Computed values

| Formula | Space group | Case | Functional | Closest N-Cu contact [angstrom] |
|---|---|---|---|---|
| Cu | Fm3̄m | Si_Cu + N_i defect complex, cell with 108 lattice sites, defect–defect distance 4.04 Å, 1 bridging host atom, N 6-fold coordinated to Cu | DFT-r2SCAN | 1.91 |